Simulation summary

amorphous SiO2 with 4.1 OH per nm², reaction Ru(tmm)(CO)3 → Ru(tmm)(CO)2* + CO (Ru(tmm)(CO)3 = tricarbonyl(trimethylenemethane)ruthenium) at a full inhibitor layer of (tert-butyl)(dimethylamino)dimethylsilane (bound by SiMe2(tBu)(NMe2) + H* → SiC6H15* + C2H7N; 2.1 per nm²), less one molecule per cell,, 1.45 nm² cell
functional: rev-vdW-DF2//r²SCAN+rVV10
remark: not checked against measurements; one patch of a glass that a learned potential made; the slab has a lower form
transition-state energy (relative to the separated reactants): 1.27 eV
activation barrier (from the adsorbed state): 1.83 eV
shift of the transition-state energy by the inhibitor (inhibited less uninhibited surface, each at its best site): 0.19 eV
reaction energy (from the separated reactants to the adsorbed products): 1.10 eV
reaction energy (from the separated reactants to the separated products): 1.27 eV